First-principles data

PBEsol predicts that VSi2 [P6222] (C40 structure, in tension along [10-10], other stresses relaxed) (remark: the same calculation in r2SCAN missed its lab check) has an ideal tensile strength (first maximum of the true stress) of 26.7 GPa.